Computed values

Ge2Sn5Si in Cmm2 (ε_biax = +3% in the (001) plane, all other strains zero) was studied in r²SCAN, where its mean distance to the nearest neighbour equals 2.672 Å, its shortest distance from Si to its first shell of neighbours equals 2.679 Å and its longest distance from Si to its first shell of neighbours equals 2.683 Å.